Compound & Symmetry & Functional & Reflectance at 450 nm [%] & Reflectance at 550 nm [%] & Reflectance at 633 nm [%] & Reflectance at 650 nm [%] \\
\hline
monoclinic Pd$_{3}$Ag$_{2}$As$_{2}$ & #12 & DFT (r2SCAN) & 46 & 53 & 58 & 59 \\
hexagonal SrLaPt$_{8}$B$_{2}$ & #191 & DFT (r2SCAN) & 50 & 53 & 57 & 57 \\
CuZnSe2 & P3m1 & DFT (r2SCAN) & 12 & 6 & 6 & 11 \\
trigonal GaSb$_{4}$Te$_{7}$ & #164 & r²SCAN+rVV10 & 72 & 68 & 65 & 65 \\
tetragonal VW$_{2}$Al & #131 & DFT (r2SCAN) & 58 & 57 & 57 & 57 \\
orthorhombic MgAu$_{6}$Zn$_{5}$ & #65 & DFT (r2SCAN) & 77 & 70 & 69 & 71 \\
AgIn2Te4 & I-4 & r²SCAN+rVV10 & 32 & 32 & 24 & 23 \\
tetragonal La$_{2}$Au$_{3}$Ga$_{4}$Sn & #115 & DFT (r2SCAN) & 55 & 56 & 58 & 58 \\
BaZn3Sn3 & R-3m & DFT (r2SCAN) & 61 & 55 & 55 & 55 \\
trigonal ordered Ba$_{0.5}$Sr$_{0.5}$CuAs & #164 & DFT (r2SCAN) & 44 & 42 & 42 & 42 \\
monoclinic YbCuW$_{2}$O$_{8}$ & #13 & DFT (r2SCAN) & 24 & 22 & 20 & 20 \\
FeCuAl2 & P4/mmm & DFT (r2SCAN) & 42 & 47 & 53 & 54 \\
orthorhombic Ca$_{2}$Zn$_{3}$In$_{5}$ & #72 & DFT (r2SCAN) & 67 & 60 & 63 & 63 \\
tetragonal CoGa$_{3}$ & #136 & DFT (r2SCAN) & 51 & 49 & 46 & 45 \\
tetragonal Hg$_{2}$PaCl$_{5}$ & #139 & r²SCAN+rVV10 & 15 & 38 & 39 & 39 \\
Cu6Au5Ga & Cmmm & DFT (r2SCAN) & 51 & 64 & 80 & 83 \\
tetragonal InGa$_{2}$Te$_{4}$ & #111 & r²SCAN+rVV10 & 35 & 31 & 27 & 26 \\
cubic MgCoRuSn & #216 & DFT (r2SCAN) & 41 & 56 & 56 & 56 \\
hexagonal La$_{3}$In$_{3}$AlGe$_{2}$ & #189 & DFT (r2SCAN) & 59 & 56 & 52 & 53 \\
orthorhombic NiAsP & #31 & DFT (r2SCAN) & 57 & 57 & 58 & 58 \\
Mg3Rh3Sn & R-3m & DFT (r2SCAN) & 57 & 63 & 59 & 58 \\
orthorhombic Ba$_{3}$Pt$_{3}$Zn$_{8}$ & #71 & DFT (r2SCAN) & 42 & 52 & 59 & 60 \\
VW4Mo2 & P-1 & DFT (r2SCAN) & 55 & 56 & 59 & 59 \\
tetragonal LaPdSb$_{2}$ & #129 & r²SCAN+rVV10 & 40 & 44 & 45 & 48 \\